Task: estimate the r2SCAN+U result for CaFeRuO₄ (calcium iron ruthenium oxide) (space group Pnma, orthorhombic).
Answer: E_form -1.9 eV atom⁻¹

Q: What does r2SCAN meta-GGA give for the Cr-Ru compound CrRu (space group Pmma, orthorhombic)?
A: The E_form is 0.1 eV atom⁻¹.

Task: estimate the r2SCAN meta-GGA result for NaCa₂Se (sodium calcium selenide) (space group P4/nmm, tetragonal).
Answer: E_form -1.1 eV atom⁻¹

Task: estimate the r2SCAN+rVV10 result for Fr₂SrCdAt₆ (space group P-3m1, trigonal).
Answer: E_form -1.3 eV atom⁻¹

Task: estimate the r2SCAN+rVV10 result for YScHfSe5 (space group Cmc21).
Answer: E_form -1.8 eV atom⁻¹

Task: estimate the r2SCAN meta-GGA result for Ba₃FeWN₅ (barium iron tungsten nitride) (space group Cmc2₁, orthorhombic).
Answer: E_form -1.0 eV atom⁻¹

Task: estimate the r2SCAN+rVV10 result for Cu(OH)Br (space group Pbca, orthorhombic).
Answer: E_form -0.7 eV atom⁻¹

Task: estimate the r2SCAN meta-GGA result for BaCu₂O₂ (barium copper oxide) (space group I4₁/amd, tetragonal).
Answer: E_form -1.5 eV atom⁻¹

Task: estimate the r2SCAN+rVV10 result for PtVSbS6 (space group P21/m).
Answer: E_form -0.6 eV atom⁻¹

Q: What does r2SCAN meta-GGA give for Fe₂MoO₆ (iron molybdenum oxide) (space group Pbcn, orthorhombic)?
A: The E_form is -1.9 eV atom⁻¹.

Q: What does r2SCAN meta-GGA give for Zr3CoZn (space group Cmcm)?
A: The E_form is -0.2 eV atom⁻¹.

Q: What does r2SCAN meta-GGA give for FeAuSi₂ (iron gold silicide) (space group P2/c, monoclinic)?
A: The E_form is -0.1 eV atom⁻¹.

Q: What does r2SCAN meta-GGA give for Sr₃RuO₅ (strontium ruthenium oxide) (space group Pnma, orthorhombic)?
A: The E_form is -2.4 eV atom⁻¹.

Task: estimate the r2SCAN meta-GGA result for Gd₃O₄ (gadolinium oxide) (space group Pmn2₁, orthorhombic).
Answer: E_form -3.5 eV atom⁻¹

Task: estimate the r2SCAN meta-GGA result for the W-Ru-Cd compound W₃Ru₃Cd (space group Cm, monoclinic).
Answer: E_form 0.0 eV atom⁻¹

Q: What does r2SCAN meta-GGA give for Rh₄O₃ (rhodium oxide) (space group P-4m2, tetragonal)?
A: The E_form is -0.5 eV atom⁻¹.